[PBEsol on HSE06 geometries] Si, Te–vacancy pair, charge -1, spin 1/2, about Cs symmetry, nucleus: Si with 4 Si at 2.36 Å, 4.01 Å from the atom with the most spin, mean of 2 alike (remark: the isotropic part lacks core polarization): ²⁹Si a_iso = -10.0 MHz, ²⁹Si anisotropic HFCC A_aniso (A∥ = A_iso + 2A_aniso) = -2.41 MHz